DFT results

crystal	space group	theory	calculated band gap [eV]
RuRhAu2	F222	WC	0.0
Si3Ge5	P-43m	HSE	1.0